DFT results

[r2SCAN] ordered Ba₂.₅Sr₀.₅Mg₂ (P4/mmm, tetragonal): lattice constant a = 4.389 angstrom, c lattice constant = 23.93 angstrom
[r2SCAN] Mg15Y (P-6m2), Cu substituting for Mg (site 1 of 5), 1 in 45: lattice constant a = 6.456 angstrom, c lattice constant = 10.25 angstrom, mean distance between the dopant and its 12 nearest neighbours = 3.076 angstrom, change in cell volume per atom = -1.413 %
[PBEsol] Rh₂UB₂C (I4/mmm, tetragonal), La_U defect, 11.1% La: lattice constant a = 3.738 angstrom, c lattice constant = 10.27 angstrom, mean distance between the dopant and its 4 nearest neighbours = 2.802 angstrom, change in cell volume per atom = 0.720 %
[r2SCAN] MoN (molybdenum mononitride) (P6₃/mmc, hexagonal), Sr_Mo defect (site 1 of 2), 1 in 16: lattice constant a = 2.877 angstrom, c lattice constant = 11.49 angstrom, mean distance between the dopant and its 6 nearest neighbours = 2.378 angstrom, change in cell volume per atom = 3.034 %
[PBEsol] MoSi₇C₈ (P3m1, trigonal), B_C defect (site 2 of 8), 12.5% B: lattice constant a = 3.096 angstrom, c lattice constant = 21.00 angstrom, mean distance between the dopant and its 4 nearest neighbours = 1.998 angstrom, change in cell volume per atom = 2.470 %
[r2SCAN] MnBa₂O₃ (C2/c, monoclinic), La_Ba defect (site 2 of 2), 1 in 8 (remark: not the ground state): lattice constant a = 5.789 angstrom, lattice constant b = 11.51 angstrom, c lattice constant = 12.60 angstrom, mean distance between the dopant and its 6 nearest neighbours = 2.534 angstrom, change in cell volume per atom = -2.452 %
[r2SCAN] AlAg₂Y₃ (C2/m, monoclinic): lattice constant a = 8.853 angstrom, lattice constant b = 5.122 angstrom, c lattice constant = 6.316 angstrom, density ρ = 5.907 g/cm3, nearest-neighbor distance averaged over all atoms = 3.084 angstrom, average distance from Al to its 14 nearest neighbors = 3.316 angstrom
[r2SCAN] AlRh₂Ti (I4/mmm, tetragonal): lattice constant a = 4.133 angstrom, c lattice constant = 6.569 angstrom
[r2SCAN] GaTiHfC (P-3m1, trigonal): lattice constant a = 3.184 angstrom, c lattice constant = 13.63 angstrom
[r2SCAN] Na2NbVS4 (P-6m2), Hf substituting for V, 1 in 4: lattice constant a = 3.408 angstrom, c lattice constant = 14.04 angstrom, mean distance between the dopant and its 6 nearest neighbours = 2.523 angstrom, change in cell volume per atom = 2.826 %
[PBEsol] CuHfSi₂, thin film exposing the (100) face, about 7 Å thick: lattice constant a = 3.655 angstrom, lattice constant b = 8.851 angstrom, nearest-neighbor distance averaged over all atoms = 2.445 angstrom, geometric thickness (center to center of the outermost atoms) = 5.705 angstrom
[r2SCAN] MgLa2Zn3 (P4/mmm): lattice constant a = 3.524 angstrom, c lattice constant = 11.25 angstrom, density ρ = 5.924 g/cm3, nearest-neighbor distance averaged over all atoms = 3.061 angstrom, average distance from Mg to its 8 nearest neighbors = 2.900 angstrom
[r2SCAN] ZnAl2Te4 (P-42m), Ga substituting for Zn, 1 in 4: lattice constant a = 5.954 angstrom, c lattice constant = 6.165 angstrom, mean distance between the dopant and its 4 nearest neighbours = 2.798 angstrom, change in cell volume per atom = 1.361 %
[r2SCAN] Nb₅ZrN₆ (P-6m2, hexagonal): lattice constant a = 2.999 angstrom, c lattice constant = 16.73 angstrom
[r2SCAN] CuAlTe₂ (copper aluminum ditelluride) (I-42d, tetragonal), Hf_Cu defect, 1 in 10: lattice constant a = 6.087 angstrom, c lattice constant = 12.11 angstrom, mean distance between the dopant and its 4 nearest neighbours = 2.798 angstrom, change in cell volume per atom = 2.348 %
[HSE06] Mg₂SiO₄ (magnesium orthosilicate) (P-3m1, trigonal), Co_Mg defect (site 2 of 2), 1 in 12: lattice constant a = 5.948 angstrom, c lattice constant = 4.782 angstrom, mean distance between the dopant and its 6 nearest neighbours = 2.101 angstrom, change in cell volume per atom = 0.180 %